Computed values

With PBE, we obtain for PtNi3GeSi3 (Pm) a D(E) averaged from about 0.2 eV below to about 0.2 eV above EF of 0.313 states/eV per atom. Calculations on Hf2Nb2CN3 (R-3m) with PET-MAD-S 1.6 (machine-learned potential) yield a bulk modulus B of 239 GPa.